Compound & Symmetry & System & Theory & Remark & Result \\
\hline
NiAl(110) with 1.1 bromine atoms per square nanometre on the terrace & - & etch step *Ni + *Br → NiBr(g) (the Ni is an adatom, and takes Br from the terrace), surface area of 0.92 nm² per cell & RPBE//r²SCAN+rVV10 & not checked against measurements; another form of the site takes a further ligand with no barrier & reaction energy with the adsorbed products as the final state -0.49 eV \\
reduction of aqueous [WO$_{2}$Cl(OH)(H$_{2}$O)$_{2}$] by one electron and one H⁺ to give [WOCl(OH)$_{2}$(H$_{2}$O)$_{2}$] & - & - & PBE0-D3(BJ)/SMD//B3LYP-D4 with no outer waters & the same calculation in ωB97M-V/SMD missed its lab check; the method's mean absolute error on like measurements is 0.38 V & standard potential E° vs. SHE -0.30 V \\
amorphous Ga-Zn-O with Ga:Zn = 2:1 & - & O atom (neighbours Ga at 1.82 Å (which has 4 O), Ga at 1.87 Å (5 O), Ga at 1.92 Å (4 O)), defect-free quenched configuration #3, spectral broadening 1 eV, measured ZnO peak used as the energy calibration standard & r²SCAN with half a core hole & such values missed their lab check; a learned potential made the glass & leading-edge position of the O K-edge XAS at σ$_{abs}$ = 0.25 Mb 533.20 eV; normalized first moment of the O K-edge XAS spectrum over 528–548 eV 539.66 eV; energy position of peak 1 of 2 in the O K-edge X-ray absorption near-edge structure 534.8 eV; photon energy of O K-edge absorption peak 2 of 2 539.0 eV \\
the reaction HCOOH* → HCO* + OH* on Mo(321) precovered with 3.0 (CH3)3CN per nm² & - & 1.67 nm² cell & rev-vdW-DF2 & this method missed its lab check on clean surfaces' barriers; the layer has a lower arrangement that the search missed; counts from the reactant's rearranged layer; the top may be too high, as its layer is in a higher form than the reactant's; the search may have missed a lower arrangement of the layer; any barrier to entering the layer is left out & transition-state energy referenced to the vapour-phase reactant -1.03 eV \\
W$_{2}$N & I4$_{1}$/amd & free-standing (100) slab, 0.64 nm thick,, 3 atomic layers thick, [010] transport direction, T = 300 K & r²SCAN & not checked against measurements & width-normalised Sharvin conductance G$_{Sh}$/W 5.65 G₀/nm; ballistic conductance normalised to cross-sectional area 0.679 ×10¹⁵ S/m²; ballistic G/A as a fraction of the bulk value 0.772; relative conductivity σ/σ$_{bulk}$ (constant-τ approximation, same τ for both) 0.692 \\
amorphous Si$_{2}$N$_{2}$O surface with NH$_{2}$, OH and NH densities of 1.7, 3.4 and 3.4 nm⁻², respectively & - & O atom (bonded to H and C; donating an H bond to O) of intact adsorbed hexafluoroacetylacetone (enol), θ = 0.85 nm⁻² & r²SCAN+rVV10 & one small patch, and a learned potential made the glass; the surface is metastable, as it has a lower form; at best metastable, as a reacted form is lower & d_O-H 0.98 Å; d_O-C 1.38 Å; hydrogen-bond distance from the donated H to the O acceptor 1.75 Å; z − z(top heavy atom of the adsorbate-free surface) -0.2 Å \\
hydroxylated monoclinic ZrO2(-111), with 4.5 bridging OH per nm² & - & surface Zr atom (bonded to 6 O, and to I of the adsorbate; 1.5 Å below the adsorbate-free surface's top heavy atom; one of 2 alike) beside intact adsorbed HfI4, coverage 0.75 per nm² & HSE06 ΔSCF on r²SCAN+rVV10 geometries & its lab check passed, but had no case like this; a bond of the surface opens; less sure for a transition metal in a compound & binding energy offset of the zirconium 3d5/2 photoemission peak from the substrate's own peak 0.09 eV \\
gas-phase silylation Ni(CH2CHCH2)Cp + Si2Cl6 → Ni(SiCl3)Cp + SiCl3CH2CHCH2 & - & - & ωB97X-D3(BJ) & - & ΔS$_{TS}$ (298 K, 1 bar, singlet, step 2 of 2, vs. separated reactants) -199.5 J/(mol K); vibrational zero-point term in H(TS) − H(separated reactants) for elementary step 2 of 2 along the singlet route 3.6 kJ/mol \\
AlN & - & Li$_{Al}$–Mg$_{Al}$, charge 0, spin 3/2, about Cs symmetry, nucleus: Mg with 4 N at 2.00 to 2.08 Å, part of the defect, 2.08 Å from the atom with the most spin & DD-PBE0 on HSE06 geometries & - & ²⁵Mg quadrupolar coupling constant C$_{Q}$ 11.5 MHz; net spin within the atom's Voronoi cell 0.015 electrons \\
amorphous In-Ga-Zn oxide (In:Ga:Zn = 2:1:3) & - & O atom (bonded to 1 In and 3 Zn; 2.81 Å from the defect) at interstitial H (charge -1; as H on metal; nearest metals Zn at 1.6 Å, Zn at 1.7 Å, Ga at 2.5 Å, Zn at 2.5 Å and Ga at 3.0 Å) & r²SCAN & such values missed their lab check; a learned potential made the glass; usually not the lowest form at this charge & NQCC C_Q for ¹⁷O -3.19 MHz; electric field gradient asymmetry parameter 0.40 \\
(101)-oriented α-cristobalite SiO$_{2}$ with a single-silanol surface concentration of 4.9 × 10¹⁴ cm⁻² & - & F atom (bonded to Si of the surface) of adsorbed atomic F, θ = 0.61 nm⁻² & PBEsol ΔSCF on r²SCAN+rVV10 geometries & its lab check passed, but had no case like this; at best metastable, as a reacted form is lower; a bond of the surface opens & F 1s core ionization energy (relative to the vacuum level of the surface with no adsorbate, calibrated using one experimental peak) 692.30 eV \\
amorphous In-Ga-Zn oxide (In:Ga:Zn = 1:2:1) & - & O atom (neighbours Ga at 1.84 Å (which has 4 O), Ga at 1.89 Å (4 O), Zn at 2.01 Å (4 O); H at 2.19 Å; 2.19 Å from the defect) at interstitial H (charge -1; as H on metal; nearest metals In at 1.7 Å, Ga at 1.8 Å, Ga at 2.5 Å, Zn at 3.1 Å and Ga at 3.4 Å) & LAK on r²SCAN geometries & such values missed their lab check; a learned potential made the glass; usually not the lowest form at this charge; includes a lasting rearrangement of the glass & NQCC C_Q for ¹⁷O -4.55 MHz; electric field gradient asymmetry parameter 0.56 \\
amorphous multicomponent oxide with In, Ga and Zn cations in a mole ratio of 1:3:2 & - & 12 O atoms (those within 4 Å of the defect) at an O vacancy (charge 0; the missing O was bonded to 2 Ga and 1 Zn; nearest metals Ga at 1.7 Å, Ga at 1.7 Å, Zn at 2.8 Å, Ga at 3.2 Å and Ga at 3.3 Å) & r²SCAN & not checked against measurements; a learned potential made the glass & average initial-state O 1s core-level binding energy shift relative to the same atoms in the defect-free structure 0.02 eV \\
transfer of one hydrogen atom from H$_{2}$O$_{2}$* to the surface, leaving OOH*, on Ir(111) initially covered with 1.9 EtCp groups/nm² & - & in-plane cell area 1.61 nm² & RPBE//rev-vdW-DF2 & not checked against measurements; an adsorbed state may be short-lived & ΔE$_{rxn}$ (species adsorbed separately) -0.53 eV \\
A-La$_{2}$O$_{3}$ & - & Si$_{La}$–V$_{O}$, charge +3, at a 4-fold site of O, 6-fold site of O and a 4-fold site of O, C1 symmetry, local vibrational mode: the highest of 4 & r²SCAN & its lab check passed, but had no case like this & harm. freq. 845 1/cm; harmonic LVM frequency ω with ³⁰Si instead of ²⁸Si as the defect Si atom 831 1/cm \\
amorphous Ga-Zn-O with Ga:Zn = 5:1 & - & H atom (of a hydroxyl; nearest O at 1.005 and 1.61 Å; its O has Ga at 1.96 Å (which has 5 O), Ga at 1.97 Å (5 O)) at interstitial H (charge +1; as a hydroxyl; nearest metals Ga at 2.3 Å, Ga at 2.4 Å, Ga at 2.5 Å, Ga at 2.6 Å and Ga at 3.4 Å) & LAK on r²SCAN geometries & such values missed their lab check, which had only other elements; a learned potential made the glass; includes a lasting rearrangement of the glass & ²H quadrupole coupling constant C_Q 0.176 MHz; electric field gradient asymmetry parameter 0.20 \\
the reaction SiH3Cl* → SiH3* + Cl* on Si-terminated IrSi(011) (axes b < a < c) precovered with 19.1 Ir per nm² & - & 1.57 nm² cell & optB88-vdW//rev-vdW-DF2 & the same calculation in rev-vdW-DF2 missed its lab check on clean surfaces' barriers; it may split as it lands; the path may rise further; only an estimate, as no saddle converged; a reactant or product has no intact minimum; further bonds break past the saddle & intrinsic activation energy of the surface step, from the adsorbed reactant 0.21 eV \\
4H-SiC & P63mc & H on C's site, 4H polytype, quasi-cubic (k) C site, charge -1, H relaxed off the site & GGA-PBEsol & from a small supercell, whose images affect the defect strongly & d(H–Si) for the nearest Si atom among the neighbours of H and of its original site 1.58 Å; H–Si distance for the 2nd nearest Si atom among the neighbors of H and of its initial site 1.64 Å; distance r(H–Si) to the 3rd nearest of the Si atoms adjacent to H or to its site before relaxation 2.37 Å; d(H–C) for the nearest C atom among the neighbours of H and of its original site 2.46 Å; hydrogen–silicon separation for the 4th closest Si in the combined coordination environment of H and its unrelaxed site 2.51 Å \\
interstitial B at the coincidence interface of tetragonal MoSi2(110) with β-Si3N4(0001) & - & one solute atom per 0.53 nm², matched at 3:1 surface cells, rotated by 29.9°, Si3N4 strained by 3.1% and 2.8% & GGA-PBEsol & not checked against measurements; an idealized interface, with no sites tried inside the Si3N4 & ground-state-site segregation energy from an interstitial site in bulk MoSi$_{2}$ (negative if energetically favourable) -2.83 eV \\
surface-fluorinated (-111)-oriented monoclinic HfO$_{2}$ (fluorine areal density 18.3 nm⁻²) & - & surface F atom (bonded to Hf; 0.4 Å below the adsorbate-free surface's top heavy atom; one of 2 alike) beside intact adsorbed acetone, θ = 0.76 nm⁻² & r²SCAN+rVV10 & the surface is metastable, as it has a lower form; a bond of the surface opens & d_F-Hf 1.91 Å \\
step Ru(acac)3* → Ru(acac)2* + acac* on the (0001) face of ruthenium precovered by 5.7 NH adsorbates per nm² & - & 1.59 nm² cell, acac: acetylacetonate & rev-vdW-DF2 & this method missed its lab check on clean surfaces' barriers; the barrier may be far too high, as the path may not begin at the reactant's lowest pose; DFT didn't follow the whole path; the clean surface's value is doubtful & TS energy shift, covered minus clean surface, gas-referenced 1.49 eV \\
interstitial O near the a-Al$_{2}$O$_{3}$/a-In$_{3}$GaZn$_{2}$O$_{8}$ interface & - & a-In$_{3}$GaZn$_{2}$O$_{8}$, distance to interface 1: 2.8 Å, bonded neighbors at q = +2: 1 In, 1 O, 1 Zn, at q = -2: 1 Al, 2 In, 1 Zn & TASK & one site in one model; one charge is only metastable; the glass itself may hold the carrier; its depth differs with its charge; the same calculation in HSE06 missed its lab check & E$_{t}$ − E$_{v}$ (-1/-2), a-In$_{3}$GaZn$_{2}$O$_{8}$ -0.17 eV \\
GaSb & F-43m & primary knock-on antimony atom, one simulation of a primary knock-on atom with 4 bonds to gallium, 0 K cell of 144 atoms, launched with 13.1 eV roughly 3° off [100] and 52° from head-on toward a bonded neighbor, launch line passing 2.0 Å from the gallium atom 4.7 Å ahead & r²SCAN molecular dynamics & - & displacement of the primary knock-on atom from its lattice site at 864.98 fs 1.57 Å; displacement of the primary knock-on atom from its lattice site at 1292.48 fs 2.34 Å; displacement of the primary knock-on atom from its lattice site at 1937.48 fs 2.51 Å \\
clean rutile GeO$_{2}$(110) surface & - & recoil ejection of Ge from the surface, 1.07 nm² slab at 0 K, Ge launched at 15.68 eV along the outward normal from 1.48 Å below the top atom, 5 bonds to substrate O, single run & r²SCAN molecular dynamics & - & potential energy gain after 8.43 fs 1.76 eV; potential energy gain after 17.68 fs 3.64 eV; potential energy gain after 25.95 fs 4.73 eV; potential energy gain after 36.53 fs 5.90 eV; potential energy gain after 48.42 fs 7.96 eV; potential energy gain after 60.22 fs 10.10 eV \\
rutile SnO$_{2}$ & P4$_{2}$/mnm & Sc$_{Sn}$, charge 0, spin 1/2, about Cs symmetry, nucleus: Sn with 6 O at 2.04 to 2.07 Å, 4.71 Å from the atom with the most spin & r²SCAN on HSE06 geometries & - & net spin within the atom's Voronoi cell -0.001 electrons \\
Mg3CdTe4 & P-43m & interstitial Au, an ordered alloy, in the growth that favours it most, with chemical potentials relative to the elements of 0 eV for Au & r²SCAN+rVV10 with HSE06 band edges & a lower state may be missing; not checked against measurements & defect formation energy at the valence band maximum (q = +2) 0.32 eV; defect formation energy at the valence band maximum (q = +1) -0.21 eV; defect formation energy at the valence band maximum (q = 0) 1.88 eV; defect formation energy at the valence band maximum (q = -1) 3.73 eV; formation energy for E$_{F}$ in the middle of the band gap 1.16 eV \\
β-Si$_{3}$N$_{4}$ & - & Mg$_{Si}$–Si$_{N}$, charge -2, spin 1/2, on the N site with 3 Si at a mean 1.74 Å, about Cs symmetry, nucleus: Mg with 4 N at 1.89 to 2.29 Å and 1 Si at 2.46 Å, part of the defect, 2.46 Å from the atom with the most spin & r²SCAN on HSE06 geometries & - & ²⁵Mg quadrupolar coupling constant C$_{Q}$ 21.5 MHz; net spin within the atom's Voronoi cell 0.105 electrons \\
a single Pt adatom on graphene under 3% of biaxial tension & - & - & GGA-PBEsol & the same calculation in r2SCAN+rVV10 missed its lab check on barriers & lowest-barrier direction's hop activation energy 0.157 eV \\
MgO & Fm-3m & Li on Mg's site next to N on O's site, charge -1, spin 1/2, about C4v symmetry, nucleus: Li with 5 O at 2.04 to 2.17 Å and 1 N at 2.23 Å, part of the defect, 2.23 Å from the atom with the most spin & DD-PBE0 on HSE06 geometries & - & contact hyperfine coupling to the lithium-7 nucleus 9.64 MHz; ⁷Li dipolar hyperfine coupling T (A∥ = a$_{iso}$ + 2T) 3.72 MHz; C$_{Q}$(⁷Li) -0.02 MHz; net spin within the atom's Voronoi cell 0.037 electrons \\
polar orthorhombic (Pca21) Hf0.5Zr0.5O2 & - & clamped to the polar phase's (011) plane at -1% biaxial strain, in its own lowest orientation, one quasi-random Hf16Zr16O64 cell & LDA & not checked against measurements & minimum pseudocubic lattice parameter 5.000 Å; b$_{pc}$ (a$_{pc}$ ≤ b$_{pc}$ ≤ c$_{pc}$) 5.010 Å; longest pseudocubic axis 5.146 Å \\
amorphous In-Ga-O with In:Ga = 1:2 & - & O atom (bonded to 2 In and 1 Ga; 3.50 Å from the defect) at an O vacancy holding two H (charge 0; as two H on metals; the missing O was bonded to 3 Ga; nearest metals Ga at 1.9 Å, Ga at 2.3 Å, Ga at 2.4 Å, Ga at 2.9 Å and Ga at 3.0 Å) & r²SCAN & such values missed their lab check; a learned potential made the glass & NQCC C_Q for ¹⁷O 3.67 MHz; electric field gradient asymmetry parameter 0.45 \\
Al(C$_{2}$H$_{5}$)$_{3}$ + CH$_{3}$SH → Al(C$_{2}$H$_{5}$)$_{2}$(CH$_{3}$S) + C$_{2}$H$_{6}$ TS (protolysis, gas phase) & - & S = 0 pathway & ωB97X-D3(BJ) & - & abs(ν$_{imag}$) 1103 1/cm; Al–H distance for the extra bond between the two reactants 1.83 Å; Al-H Mayer bond order (extra bond between the reactants) 0.14; sum of Hirshfeld atomic charges Σq over the fragment from reactant 1 -0.07 e \\